Simulation summary

K2NaIrCl6 in No. 87, neutral interstitial H, 30 atoms per supercell
functional: DFT-r2SCAN
remark: doubtful: two programs disagree under PBEsol
max. atomic spin moment ms: 0.602 μ_B

(010)-oriented NaTmS2O8 surface in No. 11, 6.9 Å slab
functional: DFT-PBEsol
max. atomic spin moment ms: 1.786 μ_B

PbMn2Br6, isolated sheet
functional: BEEF-vdW
max. atomic spin moment ms: 4.464 μ_B

(001)-oriented spinel MnO2 surface, 8.0 Å slab
functional: DFT-r2SCAN
remark: not the ground state
max. atomic spin moment ms: 2.678 μ_B

TiSn2S2Se4 in No. 164, Cl dopant on a Se site (next to 3 Ti), 1 of 16 replaced
functional: TASK
max. atomic spin moment ms: 0.377 μ_B

RbLiSnF6 in No. 149, neutral interstitial H, 27 atoms per supercell
functional: DFT-PBEsol
remark: doubtful: two programs disagree under PBEsol
max. atomic spin moment ms: 0.173 μ_B

Ca4NiO6 in R-3c, Se substituting for O, 1 in 24
functional: DFT-PBEsol
remark: doubtful: this method may have relaxed the cell to another structure than the given one
max. atomic spin moment ms: 0.588 μ_B

Ba2Bi2Se5 in No. 164, neutral Bi-on-Se antisite defect (next to 6 Ba), 36 atoms per supercell
functional: TASK
remark: doubtful: differences from other cells or methods may come from unequal k-meshes, smearings or other settings
max. atomic spin moment ms: 0.354 μ_B